First-principles data

- hexagonal Ti2AlC in P63/mmc, one B atom captured by the C monovacancy: RPBE on rescaled r2SCAN geometries (remark: not checked against measurements) log₁₀ cv for 50% B trapping at 100 °C (cv in vacancies per host atom) -25.8, log₁₀ cv for 50% B trapping at 400 °C (cv in vacancies per host atom) -14.2, log₁₀ cv for 50% B trapping at 800 °C (cv in vacancies per host atom) -8.8
- cubic RuAl in Pm-3m, one B atom captured by the Al monovacancy: DFT (r2SCAN) (remark: not checked against measurements; the lone vacancy reconstructs, with one Ru atom moved from its own site to a site of Al) log₁₀ cv for 50% B trapping at 100 °C (cv in vacancies per host atom) -34.8, log₁₀ cv for 50% B trapping at 400 °C (cv in vacancies per host atom) -19.4, log₁₀ cv for 50% B trapping at 800 °C (cv in vacancies per host atom) -12.4
- orthorhombic TiSi2 in Fddd, one B atom captured by the Ti monovacancy: DFT (r2SCAN) (remark: not checked against measurements) log₁₀ cv for 50% B trapping at 100 °C (cv in vacancies per host atom) -5.4, log₁₀ cv for 50% B trapping at 400 °C (cv in vacancies per host atom) -3.3, log₁₀ cv for 50% B trapping at 800 °C (cv in vacancies per host atom) -2.4
- orthorhombic TiSi in Pnma, one B atom captured by the Ti monovacancy: r2SCAN+rVV10 on rescaled r2SCAN geometries (remark: not checked against measurements) log₁₀ cv for 50% B trapping at 100 °C (cv in vacancies per host atom) -16.9, log₁₀ cv for 50% B trapping at 400 °C (cv in vacancies per host atom) -9.6, log₁₀ cv for 50% B trapping at 800 °C (cv in vacancies per host atom) -6.2
- cubic TiN in Fm-3m, one B atom captured by the Ti monovacancy: RPBE on rescaled r2SCAN geometries (remark: not checked against measurements) log₁₀ cv for 50% B trapping at 100 °C (cv in vacancies per host atom) -47.9, log₁₀ cv for 50% B trapping at 400 °C (cv in vacancies per host atom) -26.7, log₁₀ cv for 50% B trapping at 800 °C (cv in vacancies per host atom) -16.8
- cubic TiC in Fm-3m, one B atom captured by the C monovacancy: DFT (r2SCAN) (remark: not checked against measurements) log₁₀ cv for 50% B trapping at 100 °C (cv in vacancies per host atom) -20.2, log₁₀ cv for 50% B trapping at 400 °C (cv in vacancies per host atom) -11.3, log₁₀ cv for 50% B trapping at 800 °C (cv in vacancies per host atom) -7.1
- orthorhombic RhSi in Pnma, one B atom captured by the Si monovacancy: PBEsol on rescaled r2SCAN geometries (remark: not checked against measurements) log₁₀ cv for 50% B trapping at 100 °C (cv in vacancies per host atom) -36.5, log₁₀ cv for 50% B trapping at 400 °C (cv in vacancies per host atom) -20.6, log₁₀ cv for 50% B trapping at 800 °C (cv in vacancies per host atom) -13.2
- Co in Fm-3m, B trapped at a vacancy, ferromagnetic: PBEsol on rescaled RPBE geometries (remark: not checked against measurements) log₁₀ cv for 50% B trapping at 100 °C (cv in vacancies per host atom) -23.4, log₁₀ cv for 50% B trapping at 400 °C (cv in vacancies per host atom) -13.9, log₁₀ cv for 50% B trapping at 800 °C (cv in vacancies per host atom) -9.6
- cubic Ni3Al in Pm-3m, one B atom captured by the Ni monovacancy: r2SCAN+rVV10 on rescaled r2SCAN geometries (remark: not checked against measurements; run without spin, though r2SCAN would give the crystal moments) log₁₀ cv for 50% B trapping at 100 °C (cv in vacancies per host atom) -8.1, log₁₀ cv for 50% B trapping at 400 °C (cv in vacancies per host atom) -5.0, log₁₀ cv for 50% B trapping at 800 °C (cv in vacancies per host atom) -3.6
- cubic Ir in Fm-3m, B–vacancy complex: RPBE on rescaled r2SCAN geometries (remark: not checked against measurements) log₁₀ cv for 50% B trapping at 100 °C (cv in vacancies per host atom) -13.9, log₁₀ cv for 50% B trapping at 400 °C (cv in vacancies per host atom) -8.2, log₁₀ cv for 50% B trapping at 800 °C (cv in vacancies per host atom) -5.6
- OsAl in Pm-3m, B trapped at a vacancy of Os: r2SCAN+rVV10 on rescaled r2SCAN geometries (remark: not checked against measurements) log₁₀ cv for 50% B trapping at 100 °C (cv in vacancies per host atom) -12.7, log₁₀ cv for 50% B trapping at 400 °C (cv in vacancies per host atom) -7.9, log₁₀ cv for 50% B trapping at 800 °C (cv in vacancies per host atom) -5.7
- cubic CoAl in Pm-3m, one B atom captured by the Co monovacancy: DFT (r2SCAN) (remark: not checked against measurements; run without spin, though r2SCAN would give the crystal moments) log₁₀ cv for 50% B trapping at 100 °C (cv in vacancies per host atom) -21.2, log₁₀ cv for 50% B trapping at 400 °C (cv in vacancies per host atom) -12.2, log₁₀ cv for 50% B trapping at 800 °C (cv in vacancies per host atom) -8.0
- cubic Al in Fm-3m, B–vacancy complex: DFT (r2SCAN) (remark: not checked against measurements) log₁₀ cv for 50% B trapping at 100 °C (cv in vacancies per host atom) -3.6, log₁₀ cv for 50% B trapping at 400 °C (cv in vacancies per host atom) -2.5, log₁₀ cv for 50% B trapping at 800 °C (cv in vacancies per host atom) -1.9
- tetragonal TiAl in P4/mmm, one B atom captured by the Al monovacancy: RPBE on rescaled r2SCAN geometries (remark: not checked against measurements; run without spin, though r2SCAN would give the crystal moments) log₁₀ cv for 50% B trapping at 100 °C (cv in vacancies per host atom) -16.5, log₁₀ cv for 50% B trapping at 400 °C (cv in vacancies per host atom) -10.0, log₁₀ cv for 50% B trapping at 800 °C (cv in vacancies per host atom) -7.1
- cubic Mo in Im-3m, B–vacancy complex: r2SCAN+rVV10 on rescaled r2SCAN geometries (remark: not checked against measurements) log₁₀ cv for 50% B trapping at 100 °C (cv in vacancies per host atom) -40.5, log₁₀ cv for 50% B trapping at 400 °C (cv in vacancies per host atom) -23.2, log₁₀ cv for 50% B trapping at 800 °C (cv in vacancies per host atom) -15.2
- cubic Al3Sc in Pm-3m, one B atom captured by the Sc monovacancy: DFT (r2SCAN) (remark: not checked against measurements; a site further from the vacancy may bind it more) log₁₀ cv for 50% B trapping at 100 °C (cv in vacancies per host atom) -1.5, log₁₀ cv for 50% B trapping at 400 °C (cv in vacancies per host atom) -1.4, log₁₀ cv for 50% B trapping at 800 °C (cv in vacancies per host atom) -1.3
- cubic Ni3Si in Pm-3m, one B atom captured by the Si monovacancy: PBEsol on rescaled r2SCAN geometries (remark: not checked against measurements) log₁₀ cv for 50% B trapping at 100 °C (cv in vacancies per host atom) -34.7, log₁₀ cv for 50% B trapping at 400 °C (cv in vacancies per host atom) -20.5, log₁₀ cv for 50% B trapping at 800 °C (cv in vacancies per host atom) -13.9